r²SCAN+rVV10 run on Li2Mo3N2S4 (Cm, monoclinic) finished: formation enthalpy = -0.95 eV atom⁻¹
r²SCAN+rVV10 run on CsVF6 (F-43m) finished: formation enthalpy = -3.09 eV atom⁻¹
DFT (PBE) run on B19 WIr finished: formation enthalpy = -0.30 eV atom⁻¹
r²SCAN+rVV10 run on NbO2Br (Ama2, orthorhombic) finished: formation enthalpy = -2.38 eV atom⁻¹
DFT (r2SCAN) run on WMoO6 (P1, triclinic) finished: formation enthalpy = -2.17 eV atom⁻¹
r²SCAN+D4 run on Si2H6Te (Pmn21, orthorhombic) finished: formation enthalpy = -0.01 eV atom⁻¹
r²SCAN+U+rVV10 run on alpha-CrPO4 finished: formation enthalpy = -2.45 eV atom⁻¹
DFT (PBE) run on Rb2CeCl6 (Fm-3m) finished: formation enthalpy = -2.06 eV atom⁻¹
r²SCAN+rVV10 run on MgAlO(OH)3 (Pm, monoclinic) finished: formation enthalpy = -2.11 eV atom⁻¹
DFT (r2SCAN) run on Rb3CuZrS4 (P2/c, monoclinic) finished: formation enthalpy = -1.38 eV atom⁻¹
DFT (r2SCAN) run on W2Fe5Al3 (R-3m, rhombohedral) finished: formation enthalpy = -0.10 eV atom⁻¹
DFT (r2SCAN) run on Fe2RhSi (P42/mmc, tetragonal) finished: formation enthalpy = -0.40 eV atom⁻¹